First-principles data

We ran hybrid DFT (HSE06) on Cu at an interstitial site (Cu_i) in monoclinic hafnium oxide (charge 0, spin 1/2, about C1 symmetry, nucleus: O with 1 Cu at 1.96 Å and 3 Hf at 2.11 to 2.16 Å, 1.96 Å from the atom with the most spin) (remark: this charge is never the stable one) and found that its isotropic ¹⁷O HFCC is -27.8 MHz, its uniaxial hyperfine constant b of the oxygen-17 nucleus (A∥ = a + 2b) is -11.1 MHz, its ¹⁷O quadrupole coupling constant is -1.79 MHz, its EFG asymmetry parameter η is 0.62, its ∫(ρ↑ − ρ↓) dV over the atom's Voronoi cell is 0.067 electrons and its site-projected net spin of s character (PAW sphere) is 0.003 electrons.
We ran PBEsol on HSE06 geometries on substitutional As on the Si site neighboring H at an interstitial site (As_Si–H_i) in low quartz (silica) (charge +1, spin 1/2, about C1 symmetry, nucleus: O with 1 Si at 1.65 Å and 1 As at 1.72 Å, 1.72 Å from the atom with the most spin) (remark: this charge is never the stable one) and found that its isotropic ¹⁷O HFCC is -48.9 MHz, its uniaxial hyperfine constant b of the oxygen-17 nucleus (A∥ = a + 2b) is -7.84 MHz, its ¹⁷O quadrupole coupling constant is -7.82 MHz and its ∫(ρ↑ − ρ↓) dV over the atom's Voronoi cell is 0.045 electrons.